DFT results

α-quartz silicon(IV) oxide, O monovacancy (V_O), charge +1, spin 1/2, about C1 symmetry, nucleus: O with 2 Si at 1.61 Å, 4.2 Å from the atom with the most spin, mean of 2 alike by HSE06 hybrid DFT (remark: this charge is never the stable one) → principal ¹⁷O hyperfine value (smallest in size) -3.21 MHz, principal ¹⁷O hyperfine value (middle in size) -3.26 MHz, principal ¹⁷O hyperfine value (largest in size) -4.31 MHz, core-polarization part of the isotropic ¹⁷O hyperfine coupling 0.14 MHz
monoclinic hafnium(IV) oxide, interstitial B (B_i), charge 0, spin 1/2, about C1 symmetry, nucleus: O with 1 B at 1.48 Å and 3 Hf at 2.10 to 2.21 Å, 1.48 Å from the atom with the most spin by HSE06 hybrid DFT (remark: this charge is never the stable one) → principal ¹⁷O hyperfine value (smallest in size) -3.31 MHz, principal ¹⁷O hyperfine value (middle in size) -5.07 MHz, principal ¹⁷O hyperfine value (largest in size) -24.0 MHz, core-polarization part of the isotropic ¹⁷O hyperfine coupling 3.29 MHz